We ran r²SCAN on a neutral nitrogen vacancy in SrCaNI in P$\bar{6}$m2 (32-atom cell, from the pure elements) and found that its formation enthalpy is 3.47 eV.
We ran AM05 on a neutral B vacancy in NbVB in I4/mmm (30-atom cell, from the pure elements) (remark: doubtful: it includes the strain energy of another functional's geometry) and found that its formation enthalpy is 3.57 eV.
We ran r²SCAN on a neutral antimony vacancy (site 3 of 3) in Ga$_2$Al$_5$As$_4$Sb$_3$ in R3m (42-atom cell, from the pure elements) (remark: doubtful) and found that its formation enthalpy is 3.11 eV.
We ran PET-OMAD-S (machine-learned potential) on a neutral palladium vacancy in IrPt$_6$Pd in P4/mmm (32-atom cell, from the pure elements) and found that its formation enthalpy is 1.16 eV.
When a neutral aluminum-on-cobalt antisite (6-fold site) in Co$_2$Al$_5$ in P6$_3$/mmc (28-atom cell, Co-rich) is calculated with r²SCAN, the formation enthalpy is 4.35 eV.
We ran r2SCAN+D4 on a neutral C vacancy in RbTlC2O6 in R-3 (30-atom cell, from the pure elements) and found that its formation enthalpy is 6.21 eV.
We ran r²SCAN on neutral copper in an interstitial position in Ba$_3$Sr$_3$As$_4$P$_2$ in P$\bar{6}$2m (36-atom cell, from the pure elements) and found that its formation enthalpy is 1.87 eV.
We ran r2SCAN+D3(BJ) on neutral hydrogen in an interstitial position in CdS in R3m (24-atom cell, S-rich) and found that its formation enthalpy is 2.15 eV.
When a neutral selenium-on-gallium antisite in Cr$_2$GaSe$_4$ in Fd$\bar{3}$m (28-atom cell, from the pure elements) is calculated with r²SCAN (remark: doubtful: it includes the strain energy of another functional's geometry), the formation enthalpy is 2.11 eV.
We ran HSE on neutral hydrogen in an interstitial position in LiSrCrF$_6$ in P312 (27-atom cell, from the pure elements) (remark: doubtful: it includes the strain energy of another functional's geometry) and found that its formation enthalpy is 1.96 eV.
When a neutral bismuth-on-yttrium antisite in LaYBiTe in R3m (52-atom cell, from the pure elements) is calculated with r²SCAN, the formation enthalpy is 3.02 eV.
When a neutral magnesium-on-zinc antisite in Mg$_3$Pt$_4$Zn in I4/mmm (32-atom cell, from the pure elements) is calculated with HSE (remark: doubtful: it includes the strain energy of another functional's geometry), the formation enthalpy is -0.44 eV.
When a neutral silver-on-platinum antisite (next to 5 Ag and 7 Pt) in Pt$_7$Ag$_5$ in P2/m (24-atom cell, Pt-rich) is calculated with PET-OMat-S (machine-learned potential), the formation enthalpy is -0.15 eV.
When a neutral Mo vacancy (site 1 of 5) in Ti2VMo5N4 in Pmm2 (24-atom cell, from the pure elements) is calculated with HSE (remark: doubtful: it includes the strain energy of another functional's geometry), the formation enthalpy is 2.63 eV.
We ran r²SCAN on a neutral germanium vacancy (next to 2 Ge, 4 Ir and 2 Ni) in IrNiGe$_2$ in Pmc2$_1$ (32-atom cell, from the pure elements) and found that its formation enthalpy is 2.80 eV.
We ran SOGGA on a neutral Pd vacancy in CaPd2Sn in P63/mmc (32-atom cell, from the pure elements) (remark: doubtful: it includes the strain energy of another functional's geometry) and found that its formation enthalpy is 1.16 eV.
We ran r2SCAN+D3(BJ)+SOC on a neutral carbon vacancy (site 1 of 2) in Hf$_5$C$_3$Sn$_2$ in P$\bar{1}$ (30-atom cell, from the pure elements) (remark: doubtful: it includes the strain energy of another functional's geometry) and found that its formation enthalpy is 3.59 eV.
We ran r²SCAN on neutral oxygen in an interstitial position in Hg$_2$Zn$_3$Se$_2$Te$_3$ in Cm (30-atom cell, from the pure elements) and found that its formation enthalpy is -0.32 eV.
When a neutral Nb vacancy (site 2 of 4) in TaNb7N5 in Amm2 (26-atom cell, from the pure elements) is calculated with GGA-PBEsol, the formation enthalpy is 2.44 eV.
We ran r²SCAN on a neutral Ga vacancy in TiGaF5 in C2/c (28-atom cell, from the pure elements) (remark: doubtful: it includes the strain energy of another functional's geometry) and found that its formation enthalpy is 0.90 eV.
We ran HSE on a neutral sulfur-on-palladium antisite in Pd$_3$Bi$_2$S$_2$ in I2$_1$3 (28-atom cell, from the pure elements) (remark: doubtful: it includes the strain energy of another functional's geometry) and found that its formation enthalpy is 2.32 eV.
We ran r²SCAN on a neutral iron vacancy (next to 2 Co, 2 Fe, 6 Ni and 2 Pt) in Fe$_3$CoPtNi$_3$ in Fmmm (32-atom cell, from the pure elements) and found that its formation enthalpy is 1.69 eV.
We ran MACE-MPA-0 (machine-learned potential) on a neutral platinum vacancy (site 3 of 4) in Ti$_2$Pt$_9$Ge in P4/mmm (24-atom cell, from the pure elements) and found that its formation enthalpy is 2.02 eV.
We ran LDA on a neutral germanium vacancy (site 1 of 6) in Sn$_4$Ge$_3$ in P1 (28-atom cell, Sn-rich) (remark: doubtful: a label or description may not fit the structure that was computed) and found that its formation enthalpy is 1.48 eV.
We ran r²SCAN on a neutral copper-on-aluminum antisite (14-fold site) in YbCu$_4$Al$_8$ in Immm (26-atom cell, from the pure elements) and found that its formation enthalpy is -0.11 eV.
We ran GGA-PBEsol on a neutral indium vacancy in Sc$_4$InBiN$_2$ in P$\bar{6}$m2 (32-atom cell, from the pure elements) and found that its formation enthalpy is 2.22 eV.
We ran r²SCAN on a neutral mercury-on-lithium antisite in Li$_2$HgBr$_4$ in I$\bar{4}$2m (35-atom cell, from the pure elements) and found that its formation enthalpy is 3.62 eV.
When a neutral bismuth-on-tungsten antisite in Bi$_2$WO$_6$ in P4$_2$/mnm (36-atom cell, from the pure elements) is calculated with r2SCAN+D3(BJ), the formation enthalpy is 6.25 eV.
We ran LDA on a neutral silicon-on-germanium antisite in Si$_5$CGe$_4$ in I$\bar{4}$ (40-atom cell, from the pure elements) (remark: doubtful: it includes the strain energy of another functional's geometry) and found that its formation enthalpy is -0.04 eV.
When a neutral Ca vacancy in Ca3NTe in Pm-3m (40-atom cell, from the pure elements) is calculated with AM05 (remark: doubtful: it includes the strain energy of another functional's geometry), the formation enthalpy is 0.25 eV.
When a neutral rhodium-on-tin antisite (next to 5 Ca, 2 Pd, 1 Rh and 4 Sn) in Ca$_2$RhPdSn$_4$ in Amm2 (32-atom cell, from the pure elements) is calculated with GGA-PBEsol, the formation enthalpy is 0.94 eV.
When neutral carbon in an interstitial position in Pt$_6$Zn$_8$Al in R$\bar{3}$ (30-atom cell, from the pure elements) is calculated with r²SCAN, the formation enthalpy is 2.77 eV.